When Ir8Ni3 (space group C2/m) is calculated with r2SCAN, the cell volume per atom is 13.4 Å³ per atom.